DFT results

compound, space group, case, functional, remark, result
MgSc2Pt2, P4/mbm, "(100) surface, 14.9 Å film", DFT (PBEsol), -, vacuum work function 3.59 eV
BaSrMg12Zn8, "P-6m2, hexagonal", -, r2SCAN+SOC, -, mean atomic volume 21.5 Å3/atom
Ga3Al3PAs5, "Pmm2, orthorhombic", "neutral Ga monovacancy (VGa) (next to 3 As and 1 P), 24-atom cell, from the pure elements", DFT-LDA, doubtful, formation energy E_f 3.67 eV
In7Te10, R32, "Mo substituting for In (site 1 of 3), 1 in 14", vdW-DF2, doubtful: it includes the strain energy of another functional's geometry, substitution energy 2.63 eV
Cu2Au7, "P-31m, trigonal", -, DFT (PBEsol), -, density of states within about 0.4 eV of the Fermi energy 0.268 states/eV per atom
rocksalt BaO, "Fm-3m, cubic", "Hf-for-Ba substitution (HfBa), 1 in 16", DFT (r2SCAN), doubtful, net spin magnetic moment per cell 0.424 μB; largest on-site spin moment 0.013 μB
HgBr2, "P-3m1, trigonal", "neutral Cu interstitial (Cu_i), 27-atom cell", DFT-LDA, "doubtful: the moment doesn't fit the electron count, so bands are partly filled on this k-mesh", net spin magnetic moment per cell 0.504 μB; largest on-site spin moment 0.114 μB
Zr2TiSe6, -, "neutral Se monovacancy (VSe) in a sheet, 36-atom cell", HISS, doubtful: this k-mesh is coarse for a metal, vacuum work function 4.96 eV
Cu2CdGeTe4, "I-42m, tetragonal", "Ca-for-Cu substitution (CaCu), 1 in 8", DFT (PBEsol), -, substitution energy -1.50 eV
TaW6, "I4/mmm, tetragonal", "(101) surface plane, 9.4 Å film", DFT (r2SCAN), -, vacuum work function 4.05 eV
Ca2NbNi3As4, "C222, orthorhombic", "La-for-Ca substitution (LaCa), 1 in 6", DFT (r2SCAN), -, "a 5.871 Å; cell parameter along the b axis 5.876 Å; lattice parameter c 10.09 Å; doped-site bond distance d_avg, averaged over the 17 nearest neighbours 3.244 Å; volumetric strain based on volume per atom 0.965 %"
MnSn2O2Cl2, "C2/m, monoclinic", "two-dimensional structure, 2 layers", r2SCAN+rVV10, not the ground state, largest on-site spin moment 4.291 μB
Hf4ZrC2N3, "C2/m, monoclinic", "(100) surface plane, 18.6 Å film", HSE12, doubtful: it includes the strain energy of another functional's geometry, surface formation energy 2.95 J/m²
SrSiAs2O8, -, "thin film exposing the (100) face, about 12 Å thick (on the ordered crystal's own axes), with S for the outermost O", DFT (PBEsol), -, density of states within about 0.2 eV of the Fermi energy 0.364 states/eV per atom
Ga4Al2P4SbAs, "Cmmm, orthorhombic", -, r2SCAN-L, doubtful: the cell and its end members may not have kept one structure, Ga2AlP2As–Ga2AlP2Sb mixing energy (I4/mmm endmembers as reference) 9.656 meV per atom
SrNiTeO6, P312, "neutral Sr interstitial, 27-atom cell", hybrid DFT (HSE06), -, calculated energy separation between the highest filled and lowest empty states 1.362 eV; net spin magnetic moment per cell 2 μB; largest on-site spin moment 0.866 μB
ScSiTe3, "P-31m, trigonal", "two-dimensional structure, 1 layer", PET-OMat-S+D3(BJ) (machine-learned potential), -, formation energy from the elements -0.57 eV/atom
full-Heusler LiIrGa2, -, "neutral Ga-on-Li antisite (GaLi), 32-atom cell", SCAN, -, density of states within about 0.4 eV of the Fermi energy 0.384 states/eV per atom
YAuBi2, "P4/mmm, tetragonal", "neutral Y monovacancy (VY), 32-atom cell", DFT-LDA, -, density of states within about 0.4 eV of the Fermi energy 0.515 states/eV per atom
Cd3ZnS3Te, R3m, "Cl substituting for Te, 1 in 4", DFT (PBEsol), -, substitution energy -0.22 eV
Sc5HfZn6, "Cmmm, orthorhombic", "(010) surface plane, 20.9 Å film", r2SCAN+SOC, -, vacuum work function 3.88 eV
CoPd3Si4, "Pm, monoclinic", "Au-for-Co substitution (AuCo), 1 in 4", r2SCAN+rVV10, -, density of states within about 0.4 eV of the Fermi energy 0.265 states/eV per atom
Nb2W5Mo5, C2/m, "neutral W vacancy (next to 6 Mo and 2 W), 36-atom cell, from the pure elements", vdW-DF-C09, doubtful: it includes the strain energy of another functional's geometry, formation energy E_f 4.38 eV
Au3Ag7, "C2/m, monoclinic", "(001) surface plane, 14.3 Å film", EAM (force field), -, surface formation energy 1.25 J/m²